Simulation summary

SnPtSe4, ultrathin sheet, +0.5% biaxial strain in its plane by HSE06@PBE -> IP 5.97 eV
BiSbSe2Te, sheet by PBEsol -> IP 5.67 eV
ordered Al0.625Ga0.375Te0.5Se0.5, ultrathin sheet by HSE06@PBE (remark: doubtful) -> IP 5.46 eV
ordered Sn0.5Ge0.5Bi2Te4, ultrathin sheet, -1% uniaxial strain along a shortest lattice vector by PBEsol -> IP 4.86 eV
ordered W0.5Mo0.5S2, ultrathin sheet, -1% uniaxial strain along a shortest lattice vector by LAK -> IP 6.02 eV
Si3H, ultrathin sheet by BLYP -> IP 4.55 eV
ordered In0.5Ga0.5S0.5Se0.5, ultrathin sheet, +3% biaxial strain in its plane by LDA (remark: doubtful) -> IP 6.25 eV
HfSn2SSe5, sheet, +1.5% biaxial strain in its plane by PBEsol -> IP 6.00 eV
Bi2GaSbTe6, ultrathin sheet by PBEsol -> IP 5.14 eV
ZnGa2S4, ultrathin sheet by PBE+D3 -> IP 5.14 eV
PtSe2, ultrathin sheet, on the lattice of PtS2 by HSE06@PBE -> IP 5.62 eV
HfPt2SSe5, ultrathin sheet by r²SCAN (remark: doubtful) -> IP 5.80 eV
PbSnO2, ultrathin sheet by PBE0@PBE -> IP 5.67 eV
HfS2, ultrathin sheet, +2% uniaxial strain along a shortest lattice vector, other dimensions held by PBE -> IP 6.44 eV
GaSe, ultrathin sheet by LDA -> IP 5.88 eV
ordered Sb2S1.5Se1.5, ultrathin sheet by TPSS (remark: doubtful) -> IP 5.60 eV
SnGeSb4Te8, sheet by PBEsol -> IP 4.68 eV
GaHO2, ultrathin sheet, on the lattice of AuHO2 by PBE -> IP 6.00 eV
ordered Sn0.375Ge0.625S0.5Se0.5, ultrathin sheet, +3% biaxial strain in its plane by HSE06 (remark: doubtful) -> IP 5.24 eV
BiSbSeTe2, ultrathin sheet, -1.5% biaxial strain in its plane by PBE0@PBE (remark: doubtful: the step to a band edge, which was taken from another method's bands, may not hold here) -> IP 5.46 eV
ordered Sn0.5Ge0.5S0.75Te0.25, ultrathin sheet by SCAN (remark: doubtful) -> IP 4.67 eV
ordered MoS0.5Se1.5, ultrathin sheet, +1.5% uniaxial strain along a shortest lattice vector by vdW-DF-cx (remark: doubtful) -> IP 5.44 eV
CuI, ultrathin sheet, +1.5% uniaxial strain in its plane, at right angles to a shortest lattice vector by HSEsol -> IP 5.81 eV
ordered W0.5Mo0.5Se1.5Te0.5, ultrathin sheet by PBEsol (remark: doubtful) -> IP 5.32 eV
ordered Sn0.5Ge0.5Se0.5Te0.5, ultrathin sheet, +2% uniaxial strain along a shortest lattice vector by LDA (remark: doubtful) -> IP 5.05 eV
SnBiSbTe4, ultrathin sheet, +2% uniaxial strain in its plane, at right angles to a shortest lattice vector by PBE -> IP 5.06 eV
MoTe2, ultrathin sheet by r2SCAN+rVV10 -> IP 5.08 eV
BAs, ultrathin sheet by PW91 -> IP 4.94 eV
PbTiBr6, sheet by PBEsol -> IP 6.65 eV
W4S3O5, ultrathin sheet by PBE0@PBE (remark: doubtful) -> IP 5.97 eV
ordered WS0.5Se1.5, ultrathin sheet by PBEsol (remark: doubtful) -> IP 5.43 eV
PtZrTiS6, sheet, +0.75% biaxial strain in its plane by PBE -> IP 6.21 eV